First-principles data

crystal	case	method	remark	result
hydroxylated bixbyite In2O3(111) with 3.4×10¹⁴ cm⁻² bridging OH groups	reaction OH* + NH3 → NH2* + H2O (surface group's replacement), 1.78 nm² slab cell	r²SCAN+rVV10	-	H-O distance at the transition state (a bond that the reaction forms) 0.98 Å; In-N distance at the transition state (a bond that the reaction forms) 2.20 Å; N-H distance at the transition state (a bond that the reaction breaks) 1.92 Å; In-O distance at the transition state (a bond that the reaction breaks, shorter of two) 2.59 Å; In-O distance at the transition state (a bond that the reaction breaks, longer of two) 4.73 Å; lower bound on the transition state's imaginary frequency 129 cm-1
(0001)-oriented beta-Si3N4 with surface concentrations of 6.0 NH2/nm2 and 6.0 NH/nm2	reaction N-H* + N-Ti(OiPr)3* → (N)2Ti(OiPr)2* + iPrOH (later ligand exchange; following N-H* + Ti(OiPr)4 → N-Ti(OiPr)3* + iPrOH; the grafted Ti is bonded to one NH of the surface), periodic cell with a 1.50 nm² cross section	r²SCAN+rVV10	-	H-O distance at the transition state (a bond that the reaction forms) 1.02 Å; Ti-N distance at the transition state (a bond that the reaction forms) 2.15 Å; N-H distance at the transition state (a bond that the reaction breaks) 1.58 Å; Ti-O distance at the transition state (a bond that the reaction breaks) 2.58 Å
hydroxylated wurtzite ZnO(0001) with 5.6 bridging OH/nm²	reaction OH* + MeOH → OMe* + H2O (surface group's replacement), 1.08 nm² slab cell	r²SCAN+rVV10	the polar slab has an unscreened field; the saddle may be that of another motion	H-O distance at the transition state (a bond that the reaction forms) 1.36 Å; Zn-O distance at the transition state (a bond that the reaction forms) 2.04 Å; O-H distance at the transition state (a bond that the reaction breaks) 1.09 Å; Zn-O distance at the transition state (a bond that the reaction breaks, shortest of 3) 2.00 Å; Zn-O distance at the transition state (a bond that the reaction breaks, longest of 3) 3.28 Å; lower bound on the transition state's imaginary frequency 41 cm-1
α-cristobalite SiO2(101) at a hydroxyl coverage of 4.9 nm⁻² (one OH per silanol Si)	reaction Ga-O-H* + Ti(OMe)4 → Ga-O-Ti(OMe)3* + MeOH (next cycle's ligand exchange; following O-H* + GaMe3 → O-GaMe2* + CH4 and then O-GaMe2* + H2O → O-GaMe(OH)* + CH4 and then O-GaMe(OH)* + H2O → O-Ga(OH)2* + CH4; the grafted Ga is bonded to one O and one OH of the surface), periodic cell with a 1.63 nm² cross section	r²SCAN+rVV10	the reference surface relaxed to a lower form; the starting fragment isn't quite the equation's	H-O distance at the transition state (a bond that the reaction forms) 2.00 Å; Ti-O distance at the transition state (a bond that the reaction forms) 2.11 Å; O-H distance at the transition state (a bond that the reaction breaks) 0.97 Å; Ti-O distance at the transition state (a bond that the reaction breaks) 1.92 Å